{"compound": "AlGeP", "space_group": "P3m1", "method": "r2SCAN", "remark": "signs depend on the cell's orientation", "electro-optic tensor element r22 [pm/V]": 0.01}
{"compound": "MnScSi", "space_group": "P6̄2m", "method": "r2SCAN + spin-orbit coupling", "m_orb(Sc) for M ∥ [0.44 1 0] [μB]": -0.002, "m_orb(Mn) for M ∥ [0.44 1 0] [μB]": 0.014, "orbital moment per Sc atom (M ∥ c) [μB]": -0.001, "orbital moment per Mn atom (M ∥ c) [μB]": 0.010}
{"compound": "Pt₂Si₂Tb", "space_group": "I4/mmm", "method": "r2SCAN", "width of the hyperbolic region [eV]": 0.00}
{"compound": "Ba₅Br₂O₉Os₂", "space_group": "P6₃/mmc", "method": "r2SCAN", "EFG Vzz (Os) [×10²¹ V/m²]": 3.83, "Os-site field-gradient asymmetry parameter": 0.05, "magnitude of the Os quadrupole coupling constant [MHz]": 79.6, "highest zero-field quadrupole resonance frequency of the Os nuclei [MHz]": 39.8, "EFG Vzz (Br) [×10²¹ V/m²]": -0.027, "Br-site field-gradient asymmetry parameter": 0.34}
{"compound": "Hf₃NiPt₂Zn₃", "space_group": "P6̄2m", "method": "r2SCAN", "EFG Vzz (Pt) [×10²¹ V/m²]": 30.6, "Pt-site field-gradient asymmetry parameter": 0.00}
{"compound": "CuAu-ordered Ga2SbAs", "space_group": "P-4m2", "system": "interstitial Sb", "method": "r2SCAN+rVV10 with HSE06 band edges", "trap level Et − Ev (0/+) [eV]": 0.32, "donor ionization energy (0/+) [eV]": 0.34, "acceptor ionization energy (-/0) [eV]": 0.36, "trap depth Ec − Et (-/0) [eV]": 0.30}
{"compound": "Ca₅SbSi₂", "space_group": "I4/mcm", "method": "r2SCAN", "EFG Vzz (Si) [×10²¹ V/m²]": 4.16, "Si-site field-gradient asymmetry parameter": 0.17, "EFG Vzz (Sb) [×10²¹ V/m²]": 3.95, "Sb-site field-gradient asymmetry parameter": 0.38, "magnitude of the Sb quadrupole coupling constant [MHz]": 51.9, "highest zero-field quadrupole resonance frequency of the Sb nuclei [MHz]": 15.2}
{"compound": "Ba5IrBr5", "space_group": "C2/m", "system": "193Ir Mössbauer spectrum", "method": "r2SCAN+rVV10", "quadrupole splitting (QS) at the Ir site [mm/s]": 6.88, "EFG Vzz (Ir) [×10²¹ V/m²]": 44.4, "Ir-site field-gradient asymmetry parameter": 0.18}
{"compound": "HoCuS2", "space_group": "Pnma", "method": "r2SCAN", "hole Fröhlich coupling constant": 1.41, "hole polaron binding energy [meV]": 47, "m_pol (holes) [m0]": 1.2}
{"compound": "amorphous HfSiO4", "system": "Cr on Hf's site, mean over sites", "method": "r2SCAN", "remark": "the same calculation in HSE06 failed its lab check; a learned potential made the glass", "trap level Et − Ev (+/2+) [eV]": -0.06, "trap level Et − Ev (0/+) [eV]": 0.81, "acceptor ionization energy (-/0) [eV]": 1.97, "trap level Et − Ev (2-/-) [eV]": 4.07, "trap level Et − Ev (0/2+) [eV]": 0.38}
{"compound": "AlHfRh₂", "space_group": "Fm3̄m", "method": "r2SCAN", "remark": "elastically unstable", "elastic stiffness constant C11 [GPa]": 175, "elastic stiffness constant C12 [GPa]": 215, "elastic stiffness constant C44 [GPa]": 88.1}
{"compound": "NiPtTaV", "space_group": "Pmmm", "method": "r2SCAN", "EFG Vzz (Ta) [×10²¹ V/m²]": 2.73, "Ta-site field-gradient asymmetry parameter": 0.50, "magnitude of the Ta quadrupole coupling constant [MHz]": 210, "highest zero-field quadrupole resonance frequency of the Ta nuclei [MHz]": 43.7}
{"compound": "As₂Au₃Rb₃", "space_group": "R3̄m", "method": "r2SCAN+rVV10", "magnitude of the As quadrupole coupling constant [MHz]": 2.12, "highest zero-field quadrupole resonance frequency of the As nuclei [MHz]": 1.06}
{"compound": "Ni₃Sn₄(100) on zinc silicon nitride (120)", "method": "r2SCAN+rVV10", "interfacial dipole shift [eV]": -0.35}
{"compound": "M-O₄TaY", "space_group": "C2/c", "system": "substitutional tungsten impurity at the tantalum site (W_Ta)", "method": "r2SCAN with HSE06 band edges", "remark": "further charges may be stable", "trap level Et − Ev (0/+) [eV]": 4.02, "donor ionization energy (0/+) [eV]": 1.70, "acceptor ionization energy (-/0) [eV]": 4.72, "trap depth Ec − Et (-/0) [eV]": 0.99, "trap level Et − Ev (3-/-) [eV]": 5.47, "trap depth Ec − Et (3-/-) [eV]": 0.24}
{"compound": "Ni14PtAu", "space_group": "Amm2", "method": "r2SCAN", "EFG Vzz (Pt) [×10²¹ V/m²]": -5.87, "Pt-site field-gradient asymmetry parameter": 0.06, "EFG Vzz (Au) [×10²¹ V/m²]": -12.4, "Au-site field-gradient asymmetry parameter": 0.43, "magnitude of the Au quadrupole coupling constant [MHz]": 163, "highest zero-field quadrupole resonance frequency of the Au nuclei [MHz]": 84.2}